Computed values

formula; symmetry; case; functional; remark; formation energy [eV]
LaScSb; I4/mmm, no. 139; neutral Sb on the Sc site, 30 atoms per supercell, pure elements as reference; PET-MAD-S 1.6 (machine-learned potential); -; -0.17
ordered AlP0.5As0.5; Cm, no. 8; neutral P interstitial, 36 atoms per supercell, pure elements as reference; PW91; doubtful: it includes the strain energy of another functional's geometry; 3.50
Si; Ia-3, no. 206; neutral N interstitial defect, 32 atoms per supercell, pure elements as reference; r2SCAN; doubtful; -0.01
ordered Sn0.5GeSi1.5N4; Pm, no. 6; neutral Si monovacancy (site 1 of 3), 28 atoms per supercell, pure elements as reference; MACE-MPA-0 (machine-learned potential); -; 7.04
Cd4Hg2SSe5; P3m1, no. 156; neutral Se on the Hg site (next to 1 S and 3 Se), 36 atoms per supercell, pure elements as reference; LDA; doubtful: it includes the strain energy of another functional's geometry; 1.62
Co9S8; I4/mmm, no. 139; neutral Co on the S site (4-fold site), in the cobalt-rich limit, using a cell of 34 atoms; PBE; -; 3.32
TaW2N3; P-6m2, no. 187; neutral N monovacancy (next to 3 Ta and 3 W), 24 atoms per supercell, pure elements as reference; LDA; doubtful: it includes the strain energy of another functional's geometry; 3.04
InAl2BP4; P3m1, no. 156; neutral Al monovacancy (site 1 of 2), 32 atoms per supercell, pure elements as reference; PBE+D3(BJ); doubtful: it includes the strain energy of another functional's geometry; 3.65
SnSi5; P2_1/m, no. 11; neutral Si monovacancy (site 1 of 5), in the tin-rich limit, using a cell of 24 atoms; LDA; doubtful: it includes the strain energy of another functional's geometry; 2.56
BiSbSe2Te; -; neutral Se monovacancy (next to 2 Bi and 1 Sb) in a sheet, 20 atoms per supercell, pure elements as reference; PBE; doubtful: it includes the strain energy of another functional's geometry; 1.32
ordered MoS0.25Se0.75Te; P3m1, no. 156; neutral Mo on the Se site (site 3 of 3), 48 atoms per supercell, pure elements as reference; rVV10; doubtful; 4.67
TiNbCo4; F-43m, no. 216; neutral Ti monovacancy, 24 atoms per supercell, pure elements as reference; SevenNet-0 (machine-learned potential); -; 2.72